orthorhombic KMgTlSiTe4 (space group I222), Br-on-Te substitution (Br_Te), 1 in 16 by vdW-DF-C09 -> net spin magnetic moment per cell 1 Bohr magnetons, maximum local spin moment 0.439 Bohr magnetons
RbKCa2Sb2 (space group P4mm), Sr substituting for Rb, 1 in 4 by BLYP (remark: doubtful) -> net spin magnetic moment per cell 0.169 Bohr magnetons, maximum local spin moment 0.011 Bohr magnetons
monoclinic NaYCoWO6 (space group P21), neutral Y monovacancy (V_Y), 40-atom cell by GGA-PBEsol -> net spin magnetic moment per cell 7 Bohr magnetons, maximum local spin moment 2.691 Bohr magnetons
rhombohedral Ba2BiTaO6 (space group R-3), Cr-on-Bi substitution (Cr_Bi), 1 in 4 by r²SCAN+rVV10 -> net spin magnetic moment per cell 3 Bohr magnetons, maximum local spin moment 2.670 Bohr magnetons
cubic Ni7Zn (space group Fm-3m), neutral Zn on the Ni site (Zn_Ni) (next to 10 Ni and 2 Zn), 32-atom cell by HISS (remark: doubtful: the cells may be in different spin or electronic states, so their differences needn't come from the stated change) -> net spin magnetic moment per cell 19.82 Bohr magnetons, maximum local spin moment 0.999 Bohr magnetons
demicheleite-(Cl) (BiSCl) (space group Pnma), Ge substituting for Bi, 1 in 8 by rev-vdW-DF2 -> net spin magnetic moment per cell 0.999 Bohr magnetons, maximum local spin moment 0.239 Bohr magnetons
LiCaUF8 (space group I-4), O substituting for F (3-fold site), 6.25% O by r²SCAN -> net spin magnetic moment per cell 1 Bohr magnetons, maximum local spin moment 1.008 Bohr magnetons
stannite Cu2ZnGeSe4, Mn-on-Ge substitution (Mn_Ge), 1 in 4 by rev-vdW-DF2 (remark: doubtful: the moment doesn't fit the electron count, so bands are partly filled on this k-mesh) -> net spin magnetic moment per cell 3.16 Bohr magnetons, maximum local spin moment 3.676 Bohr magnetons
tetragonal ordered Ge0.375Si0.625 (space group P-4m2), neutral H interstitial defect (H_i), 32-atom cell by GGA-PBEsol (remark: doubtful) -> net spin magnetic moment per cell 0.255 Bohr magnetons, maximum local spin moment 0.037 Bohr magnetons
VPt3S4Se4, Fe-on-Pt substitution (Fe_Pt) (next to 3 S and 3 Se) in a sheet, 1 in 9 by r²SCAN+rVV10 -> net spin magnetic moment per cell 5.003 Bohr magnetons, maximum local spin moment 2.121 Bohr magnetons
alpha-Gd2NCl3, neutral Cl monovacancy (V_Cl) (8-fold site), 24-atom cell by r²SCAN (remark: doubtful) -> net spin magnetic moment per cell 57 Bohr magnetons
stannite Cu2ZnGeTe4, Ta-on-Ge substitution (Ta_Ge), 1 in 4 by GGA-PBEsol (remark: doubtful) -> net spin magnetic moment per cell 0.474 Bohr magnetons, maximum local spin moment 0.234 Bohr magnetons
15R-SiC, Mn-on-Si substitution (Mn_Si) (site 2 of 5), 1 in 20 by LDA -> net spin magnetic moment per cell 3.005 Bohr magnetons, maximum local spin moment 2.633 Bohr magnetons
α-LaB3O6, H-on-O substitution (H_O) (site 1 of 3), 1 in 36 by r²SCAN -> net spin magnetic moment per cell 1 Bohr magnetons, maximum local spin moment 0.146 Bohr magnetons
tetragonal BaCu2O2 (space group I41/amd), Zr-on-Cu substitution (Zr_Cu), 1 in 12 by MS0 (remark: doubtful: the moment doesn't fit the electron count, so bands are partly filled on this k-mesh) -> net spin magnetic moment per cell 0.556 Bohr magnetons, maximum local spin moment 0.315 Bohr magnetons
trigonal In6N4PAs (space group P3m1), neutral P on the In site (P_In) (site 2 of 6), 36-atom cell by GGA-PBEsol (remark: doubtful) -> net spin magnetic moment per cell 0.215 Bohr magnetons, maximum local spin moment 0.021 Bohr magnetons
hexagonal Mg6CoSn2 (space group P-62m), neutral Sn on the Mg site (Sn_Mg) (13-fold site), 27-atom cell by optB86b-vdW (remark: doubtful) -> net spin magnetic moment per cell 1.63 Bohr magnetons
monoclinic ordered In0.4Ga0.6P0.2Sb0.8 (space group Cm), neutral In monovacancy (V_In) (site 1 of 2), 30-atom cell by r²SCAN (remark: doubtful) -> net spin magnetic moment per cell 0.336 Bohr magnetons, maximum local spin moment 0.059 Bohr magnetons
trigonal CaInGaF6 (space group P312), Mg-on-In substitution (Mg_In), 25% Mg by mBEEF -> net spin magnetic moment per cell 1 Bohr magnetons
tetragonal CdSiP2 (space group I-42d), Gd-on-Cd substitution (Gd_Cd), 1 in 8 by GGA-PBEsol (remark: doubtful) -> net spin magnetic moment per cell 7.325 Bohr magnetons, maximum local spin moment 6.922 Bohr magnetons
rhombohedral Y2MnZrS6 (space group R3), neutral S self-interstitial (S_i), 30-atom cell by GGA-PBEsol -> net spin magnetic moment per cell 15 Bohr magnetons, maximum local spin moment 4.179 Bohr magnetons
tetragonal Mn3CoAl4 (space group P4/mmm) by r²SCAN -> net spin magnetic moment per cell 31.59 Bohr magnetons, maximum local spin moment 2.894 Bohr magnetons
monoclinic Sr2CN2ClBr (space group Cm), Ga-on-C substitution (Ga_C), 12.5% Ga by GGA-PBEsol -> net spin magnetic moment per cell 1 Bohr magnetons, maximum local spin moment 0.325 Bohr magnetons
monoclinic Zn3Mo2O9 (space group P21/m), Hf-on-Mo substitution (Hf_Mo) (site 2 of 2), 1 in 4 by GGA-PBEsol (remark: doubtful: the cell isn't fully relaxed) -> net spin magnetic moment per cell 1.333 Bohr magnetons, maximum local spin moment 0.300 Bohr magnetons